a-Ga-Zn-O (Ga:Zn = 1:2) containing an H_i defect, structure 2, 156 atoms per cell, E_F = E_C, μ = ½E(H2) by DD-PBE0 (remark: a learned potential made the glass; not checked against measurements; includes a lasting rearrangement of the glass) => formation energy at the most stable site (charge -1, as a hydroxyl beside two trapped electrons) -0.24 eV
a-Ga-Zn-O (Ga:Zn = 2:1) containing an H_i defect, structure 7, 168 atoms per cell, E_F = E_C, μ = ½E(H2) by DD-PBE0 (remark: a learned potential made the glass; not checked against measurements) => formation energy at the most stable site (charge +1) 0.15 eV